DFT results

Crystal	System	Theory	Remark	Result
the reaction Si3H8* → SiH3SiH2SiH2* + H* on Si-terminated TaSi2(10-12) precovered with 11.8 Si per nm²	1.53 nm² cell	rev-vdW-DF2	-	TS Si···H distance (bond cleavage) 1.70 Å; transition-state imaginary-mode wavenumber with immobile slab atoms, sign dropped 275 1/cm; net Bader charge of the adsorbate at the transition state -0.21 e; E$_{ZPE}$(TS) − E$_{ZPE}$(IS) -0.08 eV
SiH$_2$I$_2$* → SiHI$_2$* + H* on Cl-precovered Co/Si-terminated CoSi(100) (8.5 Cl/nm²)	A = 1.17 nm²	rev-vdW-DF2	the layer rearranges into a higher form than its reference, and a lower one may exist	TS Si···H distance (bond cleavage) 2.31 Å; transition-state imaginary-mode wavenumber with immobile slab atoms, sign dropped 428 1/cm; net Bader charge of the adsorbate at the transition state -0.04 e; E$_{ZPE}$(TS) − E$_{ZPE}$(IS) -0.07 eV
H loss from SiH$_3$N(C(CH$_3$)(NCH(CH$_3$)$_2$))(CH(CH$_3$)$_2$)* to give SiH$_2$N(C(CH$_3$)(NCH(CH$_3$)$_2$))(CH(CH$_3$)$_2$)* + H* on CoSi$_2$(110) (Co/Si-terminated)	-	rev-vdW-DF2	it probably has a faster way to split	TS Si···H distance (bond cleavage) 1.76 Å; transition-state imaginary-mode wavenumber with immobile slab atoms, sign dropped 253 1/cm; net Bader charge of the adsorbate at the transition state -0.23 e; E$_{ZPE}$(TS) − E$_{ZPE}$(IS) -0.11 eV
reaction Si$_3$H$_8$* → SiH$_3$SiH$_2$SiH$_2$* + H* on Si-terminated PtSi(011) (axes b < a < c) precovered with 6.3 Cl per nm²	A = 1.58 nm²	rev-vdW-DF2	the surface itself rearranges	TS Si···H distance (bond cleavage) 2.04 Å; transition-state imaginary-mode wavenumber with immobile slab atoms, sign dropped 536 1/cm; net Bader charge of the adsorbate at the transition state 0.39 e; E$_{ZPE}$(TS) − E$_{ZPE}$(IS) -0.04 eV
H transfer to the surface (Si$_2$H$_6$* → SiH$_3$SiH$_2$* + H*) on the Si-terminated Mo$_3$Si(110) slab with a preadsorbed I layer of 5.9 atoms nm⁻²	A = 1.35 nm²	rev-vdW-DF2	getting through the layer probably has a higher barrier	TS Si···H distance (bond cleavage) 2.18 Å; transition-state imaginary-mode wavenumber with immobile slab atoms, sign dropped 417 1/cm; net Bader charge of the adsorbate at the transition state -0.61 e; E$_{ZPE}$(TS) − E$_{ZPE}$(IS) -0.08 eV
SiH$_3$Cl* → SiH$_2$Cl* + H* over Ni/Si-terminated NiSi(111) carrying 1.9 dmap/nm²	1.54 nm² cell, dmap: 1-dimethylamino-2-propoxide	rev-vdW-DF2	the layer has a lower arrangement that the search missed	TS Si···H distance (bond cleavage) 1.90 Å; transition-state imaginary-mode wavenumber with immobile slab atoms, sign dropped 104 1/cm; net Bader charge of the adsorbate at the transition state -0.36 e; E$_{ZPE}$(TS) − E$_{ZPE}$(IS) -0.06 eV
SiH$_3$Cl(ads) → SiH$_2$Cl(ads) + H(ads) on WSi$_2$(112) (tetragonal, Si termination, Cl precoverage 8.0 nm⁻²)	A = 1.24 nm²	rev-vdW-DF2	the layer has a lower arrangement that the search missed; the surface itself rearranges; the layer rearranges into a higher form than its reference, and a lower one may exist; may include a further rebuilding of the surface	TS Si···H distance (bond cleavage) 2.12 Å; transition-state imaginary-mode wavenumber with immobile slab atoms, sign dropped 286 1/cm; net Bader charge of the adsorbate at the transition state -0.25 e; E$_{ZPE}$(TS) − E$_{ZPE}$(IS) -0.07 eV
reaction cyclo[CH(SiH$_3$)CHCHCHCH]* → cyclo[CH(SiH$_2$)CHCHCHCH]* + H* on Si-terminated HfSi(210) (axes b < c < a)	-	rev-vdW-DF2	the saddle has no imaginary mode on a rigid slab	TS Si···H distance (bond cleavage) 1.84 Å; net Bader charge of the adsorbate at the transition state -1.41 e; E$_{ZPE}$(TS) − E$_{ZPE}$(IS) -0.07 eV